- Sr2RuAlO6 [Fm-3m, cubic], biaxially strained by -1% in the (001) plane: BEEF-vdW (remark: not the ground state) DOS within ~0.2 eV of E_F 0.145 states/eV per atom, spin polarization ratio near the Fermi energy 24.05 %, maximum atom-resolved spin moment 1.849 μ_B, E_strained − E_unstrained 2.401 meV per atom, average in-plane normal stress (+ tensile, − compressive) -3.011 GPa
- Sc4Pt3Zn [P4/mmm, tetragonal], biaxially strained by -0.8% in the (001) plane: r2SCAN unit-cell parameter a 3.308 Å, unit-cell edge length c 12.96 Å, mass per unit volume 9.719 g/cm3, mean nearest-neighbour distance 2.836 Å, minimum distance from Sc to its nearest neighbors 2.826 Å, longest Sc–X distance (X = first-shell neighbor) 3.339 Å